Computed values

Compound  Symmetry  System  Functional  Result
AuPdSn2  P-31m  -  MACE-MPA-0 (machine-learned potential)  formation energy -0.35 eV atom⁻¹
Ge2PbSi  P3m1  +3% biaxial strain in the (0001) plane  r²SCAN  mean density of states in a window of roughly ±0.2 eV centred on EF 0.124 states/eV per atom
Zn4SbAs  P4mm  -  GGA-PBE  density ρ 6.423 g/cm3; mean distance to the closest neighbouring atom 2.718 Å; lattice parameter a 4.208 Å; c-axis lattice parameter 6.691 Å; mean first-shell distance at the Zn site 2.941 Å
Ba2ZrPbO6  P4/mmm  -  GGA-PBE  calculated E_gap 0.66 eV